DFT-PBEsol run on Al2Te3 (I41md) (remark: without LO-TO splitting) finished: highest optical phonon frequency at Γ = 389 cm^-1
N12 run on WPt3 (Pm-3m) (remark: without LO-TO splitting) finished: highest optical phonon frequency at Γ = 157 cm^-1
hybrid DFT (HSE06) run on AuPd2Zn3 (P4/mmm) (remark: without LO-TO splitting) finished: highest optical phonon frequency at Γ = 196 cm^-1
DFT-PBEsol run on BiInO2Y6 (Fm-3m), under uniaxial strain of +1% in the [110] direction (remark: without LO-TO splitting) finished: highest optical phonon frequency at Γ = 384 cm^-1